DFT results

HF-exposed hydroxylated m-HfO₂(001) (starting surface 7.6 bridging OH/nm², HF uptake 0.9 per nm²), 1.05 nm² cell by r2SCAN+rVV10 → number of cleaved back bonds in the supercell 0.0
EtSH adsorbed on amorphous Al2O3 with 7.2 OH per nm², coverage 0.90 per nm², intact by ωB97M-V//r2SCAN+rVV10 (remark: not checked against measurements; one small patch, and a learned potential made the glass; the surface is metastable, as it has a lower form) → energy of adsorption, negative when adsorption is favorable -0.86 eV
osmium monosilicide (space group Pm3̄m, #221), Os(Si) by r2SCAN + dilute-defect thermodynamics (remark: not checked against measurements; uses lower magnetic states in which it wasn't relaxed) → effective defect formation energy E_f,eff from the local Arrhenius slope of concentration at 300 °C, stoichiometric compound 4.44 eV, effective formation energy at 300 °C with 0.2 at.% excess Os 2.67 eV, effective formation energy at 300 °C with 0.2 at.% excess Si 6.22 eV
low-density amorphous InGaZnO₄ (5.53 g/cm³), Zn atom (bonded to 5 O; 3.87 Å from the defect) at an O vacancy holding one H (charge -1; as H on metal; the missing O was bonded to 1 In, 1 Ga and 2 Zn; nearest metals Zn at 1.9 Å, Ga at 1.9 Å, In at 2.3 Å, Zn at 2.4 Å and Ga at 3.5 Å) by HSE06 on r2SCAN geometries (remark: such values missed their lab check; a learned potential made the glass; it may ionize in a larger cell; metals trap two of the electrons, and in HSE06 such forms are almost never as stable as charge +1) → ⁶⁷Zn quadrupole coupling C_Q (eQV_zz/h) -31.6 MHz
Al(CH3CH(CH3)O)Cl2 adsorbed on Al-terminated γ-TiAl(110) by optB88-vdW//rev-vdW-DF2 (remark: the same calculation in rev-vdW-DF2 missed its lab check) → Ead (negative = bound) -2.67 eV, formation energy relative to Al(s), CH₄(g), H₂O(g), HCl(g) and H₂(g) -3.69 eV
one Al atom on free-standing monolayer 1H-MoS2 with one S vacancy in the upper face, at 4% biaxial tension by r2SCAN+rVV10 (remark: this method missed its lab check) → −ΔE_ads at the most stable site, relative to the free atom 3.61 eV, energy at the penetration transition state, referenced to the free atom -1.16 eV, E_f at the lowest-energy site (μ_Al = bulk Al) 0.13 eV, saddle-point energy for Al permeation through the sheet, relative to bulk Al 2.57 eV, ΔE_min (ref. adatom on pristine sheet) -1.42 eV, energy relative to an adatom on the pristine sheet at the transition state for passing through 1.03 eV
bare TiN(100), tricarbonyl(2,3-dimethylbutadiene)ruthenium adsorbed on a full inhibitor layer of trimethoxy(propyl)silane (bound by Si(nPr)(OMe)3 → SiC5H13O2* + CH3O*; 1.7 per nm²), less one molecule per cell,, 1.78 nm² cell by optB88-vdW//r2SCAN+rVV10 (remark: not checked against measurements) → molecular ΔE_ads (negative for binding) -1.58 eV
t-ZrO₂ (112) slab in vacuum (P42/nmc, 8 cation layers), indexed on a 3.6 × 3.6 × 5.2 Å cell, at +1.5% biaxial strain, bare by HSE06 on r2SCAN+rVV10 geometries (remark: not checked against measurements) → parent-crystal energy at the film's strain, referenced to the bulk monoclinic P21/c phase at zero strain 111.1 meV per cation